Crystal & System & Method & Remark & Result \\
\hline
O vacancy near the interface of amorphous SiO2 on one-layer MoS2 & d = 4.0 Å from interface 2 into a-SiO2, local coordination 2 × Si & HISS & one site in one model; one charge is only metastable; the same calculation in HSE06 missed its lab check & trap level E_t(+2/+1) measured from E_V of the MoS2 monolayer -0.11 eV; trap level E_t(+2/0) measured from E_V of the MoS2 monolayer -0.27 eV; trap level E_t(+1/0) measured from E_V of the MoS2 monolayer -0.42 eV \\
a Mo vacancy near the interface of amorphous HfO2 on monolayer MoS2 & 3.1 Å into the monolayer MoS2 from interface 2, at a site bonded to 6 S & r2SCAN+rVV10 & one site in one model; a metastable level in HSE06; the carrier is trapped on other atoms nearby; the same calculation in HSE06 missed its lab check & trap level E_t(0/-1) measured from E_V of the MoS2 monolayer 0.71 eV \\
interstitial oxygen near the interface between amorphous Al2O3 and monolayer MoS2 & 0.2 Å into the monolayer MoS2 from interface 1, bonded to 1 S at charge 0, bonded to 1 Al + 1 S at charge -2 & r2SCAN+rVV10 & one site in one model; one charge is only metastable; includes a wider rearrangement of the stack; the defect moves or rebonds away from this site; not converged with the cell's size; the same calculation in HSE06 missed its lab check & trap level E_t(0/-1) measured from E_V of the MoS2 monolayer 1.92 eV; trap level E_t(0/-2) measured from E_V of the MoS2 monolayer 1.89 eV \\